Compound & Space group & Functional & Calculated band gap [eV] \\
\hline
GeSb2Te & R3m & HSE06 & 0.30 \\
lead hafnium titanium oxide (Pb$_4$Hf$_3$TiO$_{12}$) & No. 7 & DD-r2SCANH with spin-orbit coupling & 3.92 \\
SnB$_4$S$_7$ & No. 31 & DD-RSH-CAM with spin-orbit coupling & 3.16 \\
gadolinium scandium tungsten oxide (GdScWO$_6$) & No. 33 & HSE06 & 4.84 \\
sodium palladium selenide (NaPd$_2$Se$_3$) & No. 164 & HSE06 & 0.88 \\
Mg$_3$Cs$_4$Cl$_2$F$_8$ & No. 64 & HSE06 & 6.97 \\
cesium vanadium telluride (Cs$_3$VTe$_4$) & No. 62 & HSE06 & 1.73 \\
CdRb$_2$SiTe$_4$ & No. 5 & r2SCAN+rVV10 & 1.81 \\